DFT results

crystal & symmetry & method & remark & energy of mixing from PbCd5S6 and PbCd5Te6 in the R3 structure [meV/atom] \\
\hline
PbCd5Te2S4 & P1 & PBEsol+D3(BJ) & - & -7.374 \\
PbCd5Te3S3 & P1 & DFT-LDA & doubtful: it includes the strain energy of another functional's geometry & -9.204 \\